First-principles data

BaRu2O6 [Pbam], (100) surface, 12.0 Å film by PBEsol => near-Fermi-level density of states (DOS, window half-width ≈ 0.2 eV) 0.578 states/eV per atom
Ru3Ga2Al(100) slab [Cmmm, #65], 8.4 Å film by HSE06 => near-Fermi-level density of states (DOS, window half-width ≈ 0.2 eV) 0.626 states/eV per atom
NiAl5, (110) film, about 8 Å thick, with Cu for the outermost Al by MS-B86bl => near-Fermi-level density of states (DOS, window half-width ≈ 0.2 eV) 0.417 states/eV per atom
RhCo(10-10) slab [P-3m1, #164], 11.3 Å film by r2SCAN => near-Fermi-level density of states (DOS, window half-width ≈ 0.2 eV) 1.173 states/eV per atom, spin polarization P close to the Fermi level -28.16 %, largest local magnetic moment (spin contribution) 2.129 Bohr magnetons
NbW2S3Te3 [Cm], sheet, 2 layers by r²SCAN+rVV10 => near-Fermi-level density of states (DOS, window half-width ≈ 0.2 eV) 0.395 states/eV per atom
Ca2MgIn6, (10-10) film, about 11 Å thick (on the ordered crystal's own axes), with Tl for the outermost In by r2SCAN => near-Fermi-level density of states (DOS, window half-width ≈ 0.2 eV) 0.393 states/eV per atom
YScAgCu [F-43m], (110) surface, 9.7 Å film by HSE12 => near-Fermi-level density of states (DOS, window half-width ≈ 0.2 eV) 0.564 states/eV per atom
Ag9Cu [C2/m, #12] by PBEsol => near-Fermi-level density of states (DOS, window half-width ≈ 0.2 eV) 0.273 states/eV per atom
MnIr2Al3 [P4/mmm, #123] by r2SCAN => near-Fermi-level density of states (DOS, window half-width ≈ 0.2 eV) 0.289 states/eV per atom, spin polarization P close to the Fermi level -18.87 %, largest local magnetic moment (spin contribution) 3.023 Bohr magnetons
Zr3Ti3GeSi2(10-10) slab [P-62m, #189], 6.1 Å film by r2SCAN => near-Fermi-level density of states (DOS, window half-width ≈ 0.2 eV) 1.386 states/eV per atom
Nb2Rh3Zn(110) slab [P4/mmm, #123], 4.1 Å film by LDA (remark: doubtful) => near-Fermi-level density of states (DOS, window half-width ≈ 0.2 eV) 0.739 states/eV per atom
Ti3TaRu4(110) slab [P4/mmm, #123], 4.3 Å film by r2SCAN (remark: doubtful) => near-Fermi-level density of states (DOS, window half-width ≈ 0.2 eV) 0.629 states/eV per atom
PtAu3(11-20) slab [P-6m2, #187], 5.6 Å film by PBEsol => near-Fermi-level density of states (DOS, window half-width ≈ 0.2 eV) 0.482 states/eV per atom
Ti6C2O [P42/mnm], (001) surface, 4.6 Å film by PBEsol => near-Fermi-level density of states (DOS, window half-width ≈ 0.2 eV) 1.061 states/eV per atom
LaRhGe [P6_3/mmc, #194] by optB88-vdW => near-Fermi-level density of states (DOS, window half-width ≈ 0.2 eV) 0.900 states/eV per atom
V3WCr(001) slab [C2/m, #12], 11.7 Å film by PBEsol => near-Fermi-level density of states (DOS, window half-width ≈ 0.2 eV) 0.993 states/eV per atom
PdNi2P, (010)-oriented slab, about 8 Å thick (on the ordered crystal's own axes), with Pt for the outermost Pd by PBEsol => near-Fermi-level density of states (DOS, window half-width ≈ 0.2 eV) 0.637 states/eV per atom
Au2Zn3 [Fdd2], (100) surface, 9.2 Å film by HSE06 => near-Fermi-level density of states (DOS, window half-width ≈ 0.2 eV) 0.264 states/eV per atom
SrZrPI(11-20) slab [R3m, #160], 6.1 Å film by r2SCAN => near-Fermi-level density of states (DOS, window half-width ≈ 0.2 eV) 0.621 states/eV per atom
Mn2Pd6Ag(100) slab [C2/m, #12], 8.2 Å film by HSE06 (remark: not the ground state) => near-Fermi-level density of states (DOS, window half-width ≈ 0.2 eV) 0.343 states/eV per atom, spin polarization P close to the Fermi level -26.55 %, largest local magnetic moment (spin contribution) 4.538 Bohr magnetons
Ba5Zn4Ga(110) slab [P4/mmm, #123], 11.3 Å film by LDA => near-Fermi-level density of states (DOS, window half-width ≈ 0.2 eV) 0.749 states/eV per atom
HgTl, (110)-oriented slab, about 11 Å thick, with Li for the outermost Hg by HSE06 (remark: doubtful) => near-Fermi-level density of states (DOS, window half-width ≈ 0.2 eV) 0.344 states/eV per atom
Pd3Au2AgSn6(100) slab [C2/m, #12], 13.2 Å film by HSE06 (remark: doubtful) => near-Fermi-level density of states (DOS, window half-width ≈ 0.2 eV) 0.299 states/eV per atom
V2WSi6 [C222] by PBEsol => near-Fermi-level density of states (DOS, window half-width ≈ 0.2 eV) 0.471 states/eV per atom, Hill-averaged shear modulus G_H 163.8 GPa, Young's modulus (Voigt–Reuss–Hill average) 387.3 GPa, ν (Hill average) 0.182, polycrystalline longitudinal sound velocity 8.013 km s⁻¹, transverse wave speed c_T in a polycrystalline solid 4.995 km s⁻¹
ScMnPt2 [I4/mmm, #139] by vdW-DF => near-Fermi-level density of states (DOS, window half-width ≈ 0.2 eV) 0.528 states/eV per atom, Fermi velocity averaged over the Fermi surface 4.271 10⁵ m/s, spin polarization P close to the Fermi level -48.28 %, largest local magnetic moment (spin contribution) 3.953 Bohr magnetons
Mg2Sc2Ir4B [I4/mmm, #139] by HSE06 => near-Fermi-level density of states (DOS, window half-width ≈ 0.2 eV) 0.176 states/eV per atom
UHg2 [P6/mmm], (11-20) surface, 5.1 Å film by LDA => near-Fermi-level density of states (DOS, window half-width ≈ 0.2 eV) 2.608 states/eV per atom, spin polarization P close to the Fermi level 55.94 %, largest local magnetic moment (spin contribution) 2.613 Bohr magnetons
Ir2ZnGa [P4/mmm, #123] by PBEsol => near-Fermi-level density of states (DOS, window half-width ≈ 0.2 eV) 0.214 states/eV per atom, Fermi velocity averaged over the Fermi surface 10.04 10⁵ m/s, Hill-averaged shear modulus G_H 107.0 GPa, Young's modulus (Voigt–Reuss–Hill average) 280.0 GPa, C11 367.9 GPa, C12 185.2 GPa
TaV5W4(101) slab [P4/mmm, #123], 9.0 Å film by r²SCAN+SOC => near-Fermi-level density of states (DOS, window half-width ≈ 0.2 eV) 0.966 states/eV per atom
La2Zn6Ge3 [P-62m], (10-10) surface, 19.7 Å film by r2SCAN => near-Fermi-level density of states (DOS, window half-width ≈ 0.2 eV) 0.239 states/eV per atom
Ru2Co3Ni2 [Cm, #8] by HSE06 => near-Fermi-level density of states (DOS, window half-width ≈ 0.2 eV) 0.376 states/eV per atom, spin polarization P close to the Fermi level -27.52 %, largest local magnetic moment (spin contribution) 2.270 Bohr magnetons
HfAgZn, (10-10)-oriented slab, about 13 Å thick (on the ordered crystal's own axes) by optB88-vdW => near-Fermi-level density of states (DOS, window half-width ≈ 0.2 eV) 0.767 states/eV per atom